compound  space group  system  theory  remark  result
Ga1 N1  -  Au interstitial defect (Au(i)), charge 0, spin 1/2, about C1 symmetry, nucleus: N with 4 Ga at 1.90 to 1.96 Å, 1.9 Å from the atom with the most spin  r2SCAN on HSE06 geometries  in a test radical the isotropic part was over 25% off the all-electron value  isotropic hyperfine parameter A_iso of ¹⁴N 27.4 MHz; axial part b of the ¹⁴N hyperfine interaction (A∥ = a_iso + 2b) 3.52 MHz
wurtzite AlN  P63mc  C on N's site next to Mg on Al's site, charge +1, spin 1/2, about C1 symmetry, nucleus: N with 1 C at 1.59 Å and 3 Al at 1.83 to 1.99 Å, 1.59 Å from the atom with the most spin  PBEsol on HSE06 geometries  this charge is never the stable one  isotropic hyperfine parameter A_iso of ¹⁴N 0.74 MHz; axial part b of the ¹⁴N hyperfine interaction (A∥ = a_iso + 2b) 5.27 MHz; ¹⁴N quadrupole coupling constant e²qQ/h 4.01 MHz; atomic spin population (Voronoi partitioning) 0.094 electrons
zinc-blende BN  -  Mg-H pair (Mg(B)–H(i)), charge +1, spin 1/2, about Cs symmetry, nucleus: N with 4 B at 1.55 to 1.57 Å, 2.36 Å from the atom with the most spin, mean of 2 alike  PBEsol on HSE06 geometries  probably depends on the cell's size  isotropic hyperfine parameter A_iso of ¹⁴N 1.90 MHz; axial part b of the ¹⁴N hyperfine interaction (A∥ = a_iso + 2b) 2.68 MHz; ¹⁴N quadrupole coupling constant e²qQ/h 0.26 MHz; atomic spin population (Voronoi partitioning) 0.042 electrons
β-Si3N4  -  B-Mg pair (B(Si)–Mg(Si)), charge 0, spin 1/2, about C1 symmetry, nucleus: N with 2 Si at 1.63 to 1.66 Å and 1 Mg at 1.95 Å, 2.63 Å from the atom with the most spin  PBEsol on HSE06 geometries  -  isotropic hyperfine parameter A_iso of ¹⁴N 4.49 MHz; axial part b of the ¹⁴N hyperfine interaction (A∥ = a_iso + 2b) 3.89 MHz; ¹⁴N quadrupole coupling constant e²qQ/h 1.11 MHz; atomic spin population (Voronoi partitioning) 0.076 electrons